Simulation summary

| Formula | Space group | Case | Theory | Result |
|---|---|---|---|---|
| tetragonal CdBrCl | I4/m, No. 87 | H in an interstitial position (H_i) | r2SCAN+rVV10, against HSE06's band edges | interstitial hydrogen's donor level below the conduction-band bottom 0.93 eV; defect's acceptor level, above the valence-band top 3.16 eV; defect's deepest level, from the nearer band edge 0.93 eV |
| tetragonal cesium tetrachloropalladate(II) | P4/mmm, No. 123 | H in an interstitial position (H_i) | r2SCAN+rVV10, against HSE06's band edges | interstitial hydrogen's donor level below the conduction-band bottom 1.47 eV; defect's acceptor level, above the valence-band top 2.67 eV; defect's deepest level, from the nearer band edge 1.47 eV |
| rhombohedral AlNaS2 | R-3m, No. 166 | H in an interstitial position (H_i) | r2SCAN, against HSE06's band edges | interstitial hydrogen's donor level below the conduction-band bottom 0.76 eV; defect's acceptor level, above the valence-band top 2.79 eV; defect's deepest level, from the nearer band edge 0.76 eV |
| cubic PdLi2H6 | Fm-3m, No. 225 | H interstitial (H_i) | r2SCAN, against HSE06's band edges | interstitial hydrogen's donor level below the conduction-band bottom 0.41 eV; defect's acceptor level, above the valence-band top 2.63 eV; defect's deepest level, from the nearer band edge 0.41 eV |
| spinel magnesium indium sulfide | - | H in an interstitial position (H_i) | r2SCAN+rVV10, against HSE06's band edges | interstitial hydrogen's donor level below the conduction-band bottom 0.52 eV; defect's acceptor level, above the valence-band top 2.23 eV; defect's deepest level, from the nearer band edge 0.52 eV |
| BeB2S4 | I-4 | interstitial H | r2SCAN, against HSE06's band edges | interstitial hydrogen's donor level below the conduction-band bottom 1.17 eV; defect's acceptor level, above the valence-band top 2.14 eV; defect's deepest level, from the nearer band edge 1.17 eV |
| rhombohedral HgCaO2 | R-3m, No. 166 | H in an interstitial position (H_i) | r2SCAN+rVV10, against HSE06's band edges | interstitial hydrogen's donor level below the conduction-band bottom 1.35 eV; defect's deepest level, from the nearer band edge 1.35 eV |
| defect chalcopyrite cadmium thiogallate | - | H in an interstitial position (H_i) | r2SCAN, against HSE06's band edges | interstitial hydrogen's donor level below the conduction-band bottom 0.64 eV; defect's acceptor level, above the valence-band top 2.66 eV; defect's deepest level, from the nearer band edge 0.64 eV |
| NaGe2N3 | Cmc21 | interstitial H | r2SCAN, against HSE06's band edges | interstitial hydrogen's donor level below the conduction-band bottom 0.51 eV; defect's acceptor level, above the valence-band top 3.50 eV; defect's deepest level, from the nearer band edge 0.51 eV |